DFT results

orthorhombic Ta2WCN2 [Amm2, No. 38] / r²SCAN / mean density of states in a window of roughly ±0.2 eV centred on EF: 0.044 states/eV per atom
monoclinic ordered W0.5Mo0.5 [P2_1/m, No. 11] / DFT-LDA / mean density of states in a window of roughly ±0.2 eV centred on EF: 0.550 states/eV per atom / mean Fermi velocity ⟨vF⟩: 7.204 10⁵ m/s
hexagonal TiNbInC [P-6m2, No. 187], (11-20) facet, film 6.3 angstroms in thickness / GGA-PBEsol / mean density of states in a window of roughly ±0.2 eV centred on EF: 0.614 states/eV per atom
trigonal Sn3CGe2 [P3m1, No. 156] / PBE+rVV10L (remark: doubtful) / mean density of states in a window of roughly ±0.2 eV centred on EF: 0.129 states/eV per atom
2H-lanthanum dibromide, ultrathin sheet, 3-layer / PBE+D3(BJ) / mean density of states in a window of roughly ±0.2 eV centred on EF: 1.472 states/eV per atom
tetragonal HfZr2N3 [I4/mmm, No. 139], (0 0 1) facet, film 20.6 angstroms in thickness / rev-vdW-DF2 / mean density of states in a window of roughly ±0.2 eV centred on EF: 0.340 states/eV per atom
B2 iron monoaluminide, (1 1 0) facet, film 8.2 angstroms in thickness / optB86b-vdW / mean density of states in a window of roughly ±0.2 eV centred on EF: 0.999 states/eV per atom / degree of spin polarisation around EF: -57.70 % / maximum atom-resolved spin moment: 2.066 Bohr magnetons
orthorhombic WGeSi [Cmmm, No. 65] / GGA-PBE / mean density of states in a window of roughly ±0.2 eV centred on EF: 0.194 states/eV per atom
tetragonal lanthanum dicarbide, (0 0 1) facet, film 9.8 angstroms in thickness / r²SCAN / mean density of states in a window of roughly ±0.2 eV centred on EF: 0.405 states/eV per atom
rhombohedral AgCuAl2 [R3m, No. 160] / GGA-PBEsol / mean density of states in a window of roughly ±0.2 eV centred on EF: 0.295 states/eV per atom / mean Fermi velocity ⟨vF⟩: 8.143 10⁵ m/s
trigonal NbSSe [P-3m1, No. 164], ultrathin sheet, 4-layer / vdW-DF-cx / mean density of states in a window of roughly ±0.2 eV centred on EF: 0.870 states/eV per atom
rhombohedral Bi [R-3m] / DFT-LDA (remark: doubtful) / mean density of states in a window of roughly ±0.2 eV centred on EF: 0.056 states/eV per atom
orthorhombic TiTaSi4 [Amm2, No. 38], (0 1 0) facet, film 5.3 angstroms in thickness / GGA-PBEsol / mean density of states in a window of roughly ±0.2 eV centred on EF: 0.637 states/eV per atom
tetragonal ordered Nb0.5Ta0.5C [P4/mmm, No. 123], (1 1 0) facet, film 11.1 angstroms in thickness / GGA-PBEsol / mean density of states in a window of roughly ±0.2 eV centred on EF: 0.352 states/eV per atom
titanium nitride / DFT-LDA / mean density of states in a window of roughly ±0.2 eV centred on EF: 0.402 states/eV per atom / mean Fermi velocity ⟨vF⟩: 7.310 10⁵ m/s
tetragonal Mn2As [P4/nmm], (001) surface, 6.3 Å film / GGA-PBEsol / mean density of states in a window of roughly ±0.2 eV centred on EF: 1.233 states/eV per atom / degree of spin polarisation around EF: -26.62 % / maximum atom-resolved spin moment: 3.280 Bohr magnetons